[DFT-r2SCAN] Ti6GaSn2 (P-62m): formation energy per atom = -0.4 eV atom⁻¹
[r2SCAN+rVV10] KAgAuBr6 (P1): formation energy per atom = -0.6 eV atom⁻¹
[DFT-r2SCAN] Sr2NiCu3Sn4 (P-4m2): formation energy per atom = -0.4 eV atom⁻¹
[r2SCAN+rVV10] ordered BCl2I (Pm): formation energy per atom = -0.8 eV atom⁻¹
[DFT-r2SCAN] benitoite-type TlGe3TaO9: formation energy per atom = -2.0 eV atom⁻¹
[DFT-r2SCAN] MgZnGe (Pnma): formation energy per atom = -0.1 eV atom⁻¹
[DFT-r2SCAN] Ni5CuAl2 (I4/mmm): formation energy per atom = -0.4 eV atom⁻¹
[r2SCAN+rVV10] C7H12Cl3CuNO (P-1): formation energy per atom = -0.4 eV atom⁻¹